Calculated properties

We ran r2SCAN on MgHfIn₂ (space group No. 123) and found that its intraband plasma frequency is 4.76 eV, its Fermi-surface rms average of vF is 6.60 ×10⁵ m/s, its resistivity–mean free path product (ρλ) is 15.2 ×10⁻¹⁶ Ω m², its lowest free-carrier plasma energy is 4.64 eV, its plasma frequency along the direction where it is highest is 5.00 eV and its ρλ product along the best axis is 13.5 ×10⁻¹⁶ Ω m².

We ran r2SCAN on FeSc₄Cl₅ (space group No. 134) and found that its mean atoms-in-molecules (AIM) charge on Fe is -2.26 e, its mean atoms-in-molecules (AIM) charge on Sc is 1.55 e and its mean atoms-in-molecules (AIM) charge on Cl is -0.79 e.

When C₂₈H₁₆Br₄N₄ (space group No. 2) is calculated with r²SCAN+rVV10 shifted to the HSE06 gap, the optical absorption edge at 1 μm⁻¹ (direct transitions only) is 2.79 eV, the theoretical onset energy in excess of the band gap Eg is 0.16 eV, the optical absorption edge at 10 μm⁻¹ (direct transitions only) is 2.91 eV, the absorption coefficient at 589 nm from direct transitions is 0.00 per μm and the ideal PCE at 0.5 μm absorber thickness (direct transitions only) is 6.8 %.

When Na3FeO3 (space group Cc) is calculated with HSE06, the max. abs. magnetic moment per Fe atom (within atomic spheres) is 3.73 μ_B and the max. abs. magnetic moment per O atom (within atomic spheres) is 0.22 μ_B.

We ran r2SCAN on V₂Ru₃In (space group No. 123) and found that its real part of the dielectric function at 633 nm is 14 and its imaginary part of the dielectric function at 633 nm is 38.

When KTlSe (space group No. 11) is calculated with r²SCAN+rVV10, the minimum thallium–selenium bond distance d_min is 2.91 Å and the minimum potassium–selenium bond distance d_min is 3.25 Å.

We ran r2SCAN on Zr₆AuZn₅ (space group No. 71) and found that its reflectance at 450 nm is 50 %, its reflectance at 550 nm is 54 %, its reflectance at 633 nm is 54 % and its reflectance at 650 nm is 53 %.

When Tutton salt Cs₂Zn(SO₄)₂·6H₂O is calculated with r2SCAN, the n(Cs 5p) per atom summed over filled states is 6.0, the VBM-referenced center of mass of the occupied Cs 5p partial DOS is -5.72 eV, the n(Zn 3d) per atom summed over filled states is 10, the VBM-referenced center of mass of the occupied Zn 3d partial DOS is -3.44 eV, the n(H 1s) per atom summed over filled states is 0.4 and the VBM-referenced center of mass of the occupied H 1s partial DOS is -6.98 eV.

We ran r²SCAN+rVV10 shifted to the HSE06 gap on iron monotelluride (space group No. 67) and found that its refractive index n along [100] at λ = 589 nm is 5.71, its refractive index nb at 589 nm is 4.20 and its RI at 589 nm (along c) is 3.80.

We ran r2SCAN on Ba(BF₄)₃ (space group No. 176) and found that its formation enthalpy is -3.10 eV/atom.

We ran r2SCAN on BaMg2AgAu (space group I4mm) and found that its unscreened Drude plasma frequency ħω_p is 4.65 eV, its minimum unscreened ħω_p over polarizations is 4.12 eV, its lowest plasmon frequency is 4.23 eV, its transparency bandwidth above the plasmon resonance is 0.00 eV, its −Re(ε)/Im(ε) at a wavelength of 633 nm is 1.1 and its solar absorptance of an opaque sample is 26 %.

When La₂CoZnIn (space group No. 123) is calculated with r2SCAN, the reflectance at 450 nm is 53 %, the reflectance at 550 nm is 52 %, the reflectance at 633 nm is 57 % and the reflectance at 650 nm is 57 %.

When Cd₂ZnTe₂Se (space group No. 36) is calculated with r²SCAN+rVV10 shifted to the HSE06 gap, the long-wavelength limit of the optical refractive index n∞ is 2.63, the optical permittivity ε_opt is 6.91, the refractive index at 589 nm is 2.93, the Δn (long-wavelength limit) is 0.027, the birefringence Δn at 589 nm is 0.032 and the optical absorption edge at 1 μm⁻¹ (direct transitions only) is 1.84 eV.

We ran r2SCAN on FeNi5Ir2 (space group Pbam) and found that its Bader volume averaged over Fe sites is 9.6 Å^3, its Bader volume averaged over Ni sites is 10.3 Å^3 and its Bader volume averaged over Ir sites is 16.6 Å^3.

We ran r2SCAN on SrTiIrO₆ (space group No. 149) and found that its B0 is 104 GPa.

We ran r2SCAN on WMnNi₆ (space group No. 123) and found that its mean atoms-in-molecules (AIM) charge on W is 0.85 e, its mean atoms-in-molecules (AIM) charge on Mn is 0.71 e and its mean atoms-in-molecules (AIM) charge on Ni is -0.26 e.